{"formula": "zeta-Nb2O5", "case": "hydrogen interstitial, μ_i = μ_i(pure element) for every species", "xc": "rev-vdW-DF2 with HSE06 band edges", "remark": "a lower state may be missing; not checked against measurements", "defect formation energy with E_F halfway between the VBM and CBM [eV]": -1.07, "favored charge state for the Fermi level at the gap center [e]": 1}
{"formula": "zinc-blende ZnSe", "sg": "F-43m", "case": "Cr on Zn's site, with the pure elements as reservoirs", "xc": "HSE", "remark": "a hybrid suits this metal reservoir poorly; not checked against measurements", "defect formation energy with E_F halfway between the VBM and CBM [eV]": 0.76, "favored charge state for the Fermi level at the gap center [e]": 0.00, "E_form at the VBM (q = +1) [eV]": 0.27, "E_form at the VBM (q = 0) [eV]": 0.76, "E_form at the VBM (q = -1) [eV]": 2.90}
{"formula": "monoclinic As2Se3", "sg": "P21/c", "case": "Si on As's site, on the 4e site with 3 Se neighbours at a mean 2.42 Å, with the pure elements as reservoirs", "xc": "rev-vdW-DF2 with HSE06 band edges", "remark": "not checked against measurements", "defect formation energy with E_F halfway between the VBM and CBM [eV]": 0.22, "favored charge state for the Fermi level at the gap center [e]": 1}
{"formula": "B-Ta2O5", "case": "sodium substituting for tantalum, μ_i = μ_i(pure element) for every species", "xc": "rev-vdW-DF2 with HSE06 band edges", "remark": "not checked against measurements", "defect formation energy with E_F halfway between the VBM and CBM [eV]": 8.55, "favored charge state for the Fermi level at the gap center [e]": -4}